[PBEsol+D3] LaAsTe [Pnma], (010) surface, 8.3 Å film: electron affinity = 3.39 eV
[DFT (PBE)] BaH2 [Pnma], (001) surface, 7.8 Å film: electron affinity = 1.03 eV